formula; space group; system; functional; remark; substitution energy [eV]
Al3In5N8; Pm; C on the N site (site 1 of 6), 1 in 16; DFT (LDA); doubtful: it includes the strain energy of another functional's geometry; 4.30